Simulation summary

Crystal; Case; Functional; Remark; F binding energy, positive when bound, referenced to 2 separate F_i 5.1 Å into a-InGaZnO₄, E_F at the VBM of a-InGaZnO₄ [eV]; Binding energy relative to 2 separated F interstitials 5.1 Å deep in amorphous InGaZnO₄ (positive for binding), with the Fermi level at the a-InGaZnO₄ midgap [eV]
an O vacancy with added 2 F near the interface of amorphous SiO2 on amorphous InGaZnO4; 2.2 Å into the amorphous InGaZnO4 from interface 1; DFT-HSE06; "one site in one model; a lower structure may be missing; not checked against measurements"; 2.72; 2.72